Calculated properties

diamond cubic Si, Au-Sb pair (Au_Si–Sb_Si), charge 0, spin 1, about C3v symmetry, nucleus: Si with 4 Si at 2.36 Å, 7.69 Å from the atom with the most spin, mean of 6 alike / HSE06 (remark: the ground state is unsure; the isotropic part lacks core polarization) / isotropic ²⁹Si hyperfine coupling a -3.74 MHz / axial ²⁹Si hyperfine coupling b (A∥ = a + 2b) -0.97 MHz
4H-SiC, O-Sc pair (O_C–Sc_Si), 4H polytype, charge 0, spin 1/2, on the hexagonal site of C and the quasi-cubic site of Si, about C1 symmetry, nucleus: Si with 4 C at 1.83 to 1.90 Å, 3.06 Å from the atom with the most spin / r2SCAN on HSE06 geometries (remark: the isotropic part lacks core polarization) / isotropic ²⁹Si hyperfine coupling a -22.3 MHz / axial ²⁹Si hyperfine coupling b (A∥ = a + 2b) -0.79 MHz